First-principles data

compound, symmetry, case, functional, remark, result
CsCNO, Pnma, -, PBE+D4, doubtful: it includes the strain energy of another functional's geometry, formation energy per atom -1.00 eV per atom
WZrN₂, P-6m2, -, GGA-PBE, -, density of electronic states g(E) within roughly 0.2 eV on either side of the Fermi level 0.386 states/eV per atom; average electron speed at the Fermi level 6.003 10⁵ m/s
(11-20) TaTiC₂ surface, R-3m, thickness t = 6.2 Å, GGA-PBEsol, -, density of electronic states g(E) within roughly 0.2 eV on either side of the Fermi level 0.597 states/eV per atom
SnGe₇, Pmm2, "Ge_Sn⁰ center, calculated in a cell of 32 atoms", DFT-LDA, -, density of electronic states g(E) within roughly 0.4 eV on either side of the Fermi level 0.059 states/eV per atom
CdZnSeTe, P3m1, "(11-20) surface, 8.6 Å film", HSE06@PBE, -, computed lowest direct band-gap energy E_dir 2.497 eV
(100) TaAlO₄ surface, I-4m2, thickness t = 3.8 Å, DFT-LDA, -, average nearest-neighbor distance 1.845 Å; film thickness (nucleus to nucleus) 2.931 Å; shortest nearest-neighbor distance 1.820 Å
GaAl₃TeSe₃, Cm, -, PBE+D3(BJ), -, compression modulus 29 GPa
BiSnSbTe₄, R3m, "Zr_Bi center, 1 of 4 replaced", rev-vdW-DF2, -, energy of substitution -1.04 eV
MoSeTe, P6₃mc, "two-dimensional (2D) nanosheet, 2 ML", HSE06@PBE, -, computed lowest direct band-gap energy E_dir 1.423 eV
(010) ZrHfO₄ surface, Cmmm, thickness t = 3.5 Å, WC, doubtful: it includes the strain energy of another functional's geometry, specific surface energy 2.05 J m⁻²
SiO2, P1, "B substituting for Si (site 3 of 4), 1 in 16", GGA-PBE, -, total magnetic moment per cell 1 μB; largest local spin magnetic moment μ_spin 0.278 μB
MnLiAs, P4/nmm, -, GGA-PBEsol, not the ground state, cell length a 3.825 Å; unit-cell edge length c 6.136 Å